DFT results

Within HSE06 on r2SCAN geometries, interstitial C at the C core of the 90° Shockley partial in SiC [F4̄3m] (Burgers vector 1/6⟨112⟩, line along ⟨110⟩, glide plane (111), core structure: glide set, with the double-period reconstruction, one defect per 12.3 Å of line) (remark: the same calculation in r2SCAN missed its lab check in Si) is found to have a defect–dislocation binding energy at EF = EV + 0.55 eV, positive for attraction of 4.29 eV and a defect–dislocation binding energy at EF = EV + 2.23 eV, positive for attraction of 5.82 eV.